Computed values

Crystal  Symmetry  Case  Functional  Result
RbHfF$_5$ (rubidium hafnium fluoride)  Cmce  (010) face  r2SCAN  surface formation energy 0.33 J m-2
Fe$_{12}$SiB$_5$  Immm  -  r2SCAN  mean atomic volume 9.7 Å^3/atom
GeTe  Pnma  -  r²SCAN+D4  phonon thermal conductivity κ$_{ph}$ in the direction where it is highest, from the Boltzmann equation with r2SCAN at 300 K 5.97 W/m-K
intermetallic TiNi$_6$Ga  P4/mmm  -  r2SCAN  second-largest principal plasma energy ħω_p as a fraction of the largest 1; α$_{sol}$ (flat surface) 35 %; daylight transmittance at a film thickness of 200 nm 0.00 %; quasi-static Q$_{LSPR}$ (−ε$_1$/ε$_2$) at 555 nm 0.40; spectral reflectance at 555 nm 65 %; absolute reflectance anisotropy between polarizations at 555 nm 3 points